Computed values

aluminum (Al) (Fm-3m), tensile axis ∥ [111], all other σij = 0 | r²SCAN (remark: not checked against measurements; in r2SCAN an instability sets in before the peak) | engineering tensile strain at peak stress 22.5 %
indium phosphide (InP) (F-43m), tensile axis ∥ [210], all other σij = 0 | r²SCAN (remark: not checked against measurements) | engineering tensile strain at peak stress 25 %
copper (Cu) (Fm-3m), tensile axis ∥ [221], all other σij = 0 | PBEsol (remark: not checked against measurements) | engineering tensile strain at peak stress 6.7 %
silicon nitride (Si3N4) (P63/m), β-Si3N4 type, [2-1-10] tension, other stress components relaxed | RPBE (remark: not checked against measurements) | engineering tensile strain at peak stress 21.4 %
platinum (Pt) (Fm-3m), tensile axis ∥ [110], all other σij = 0 | RPBE (remark: not checked against measurements; sensitive to the electronic smearing) | engineering tensile strain at peak stress 3.4 %
molybdenum (Mo) (Im-3m), tensile axis ∥ [111], all other σij = 0 | PBEsol (remark: not checked against measurements; in r2SCAN an instability sets in before the peak) | engineering tensile strain at peak stress 22.5 %
ZnO (P63mc), wurtzite structure, in tension along [2-1-10], other stresses relaxed | PBEsol (remark: not checked against measurements) | engineering tensile strain at peak stress 17.5 %
magnesium oxide (MgO) (Fm-3m), tensile axis ∥ [111], all other σij = 0 | RPBE (remark: not checked against measurements; in r2SCAN an instability sets in before the peak) | engineering tensile strain at peak stress 40 %
scandium trialuminide (Al3Sc) (Pm-3m), L12-ordered, fully relaxed [110] tensile test | RPBE (remark: not checked against measurements) | engineering tensile strain at peak stress 17.5 %
tantalum carbide (TaC) (Fm-3m), tensile axis ∥ [100], all other σij = 0 | PBEsol (remark: not checked against measurements; in r2SCAN an instability sets in before the peak) | engineering tensile strain at peak stress 15 %
gold (Au) (Fm-3m), tensile axis ∥ [111], all other σij = 0 | PBEsol (remark: not checked against measurements; in r2SCAN an instability sets in before the peak) | engineering tensile strain at peak stress 17.5 %
tantalum nitride (TaN) (Fm-3m), tensile axis ∥ [100], all other σij = 0 | r²SCAN (remark: not checked against measurements; in r2SCAN the structure is unstable, or nearly so, even before it's strained; earlier instabilities weren't tested) | engineering tensile strain at peak stress 11.6 %
ruthenium monosilicide (RuSi) (Pm-3m), tensile axis ∥ [100], all other σij = 0 | PBEsol (remark: not checked against measurements; in r2SCAN an instability sets in before the peak) | engineering tensile strain at peak stress 10 %
GaAs (F-43m), in tension along [100], other stresses relaxed | RPBE (remark: not checked against measurements) | engineering tensile strain at peak stress 30 %
silicon (Si) (Fd-3m), tensile axis ∥ [221], all other σij = 0 | RPBE (remark: not checked against measurements) | engineering tensile strain at peak stress 22.5 %
gallium oxide (Ga2O3) (C2/m), isostructural with β-Ga2O3, a > c > b, 104° between a and c, [101] tensile strain under uniaxial stress conditions | PBEsol (remark: not checked against measurements) | engineering tensile strain at peak stress 11.3 %
tungsten diselenide (WSe2) (P63/mmc), 2H, tensile loading ∥ [0001], uniaxial stress state | rev-vdW-DF2 (remark: not checked against measurements) | engineering tensile strain at peak stress 10 %
W (Im-3m), in tension along [210], other stresses relaxed | RPBE (remark: not checked against measurements) | engineering tensile strain at peak stress 12.5 %